DFT results

Calculations on oxygen interstitial in a TiN(001)/amorphous Al₂O₃/TiN(001) sandwich with 5.2 additional oxygen atoms per nm² (3.6 Å from the electrode's outer plane at interface 1, in the amorphous Al₂O₃, 8.6×10¹³ per cm²) with r²SCAN (remark: one site in one model; includes another atom's leaving its site) yield an electrons donated by the defect to the electrode (Bader) of -0.80, a Bader effective charge of the O atom (negative = electrons gained) of -1.70 e and a minimum bond length at the O atom (O–Al bond) of 1.770 Å.